Ba2CeRuO6 [No. 225], (1 0 0) surface, on: cation | DFT (r2SCAN) | adsorption energy of CO at a cation site -1.29 eV | adsorption energy of H2O at a cation site -0.79 eV